{"formula": "inward diffusion of O at the Ru(0001) surface", "case": "the most weakly bound atom of an adsorbed layer of 10.5 O atoms/nm² (6 per cell), with the others left on the surface, from its most stable site up to 2.15 Å deep to that 2.15 to 4.3 Å deep", "xc": "BEEF-vdW + harmonic transition-state theory on rescaled rev-vdW-DF2 geometries and vibrations", "remark": "not checked against measurements", "base-10 logarithm of the rate constant in s⁻¹ at 200 °C": -7.9, "base-10 logarithm of the rate constant in s⁻¹ at 300 °C": -4.2, "base-10 logarithm of the rate constant in s⁻¹ at 400 °C": -1.7}